Calculated properties

DFT (r2SCAN) run on V3FeMn2Ge2N2 (Fmm2) (remark: doubtful: it includes the strain energy of another functional's geometry) finished: energy of formation = -0.46 eV/atom
SevenNet-l3i5 (machine-learned potential) run on ScCrAs2 (R-3m, No. 166) finished: energy of formation = -0.70 eV/atom